Q: What does r2SCAN+rVV10 give for the reaction SH* → S* + H* (decomposition of an adsorbed fragment; the group's H moves to a surface As atom that is bonded to its site) at two bonded surface atoms (Ga-SH and As-H) on otherwise clean GaAs(110) (1.35 nm² cell)?
A: The H-As distance at the transition state (a bond that the reaction forms) is 1.61 Å, the S-H distance at the transition state (a bond that the reaction breaks) is 2.19 Å and the lower bound on the transition state's imaginary frequency is 768 cm-1.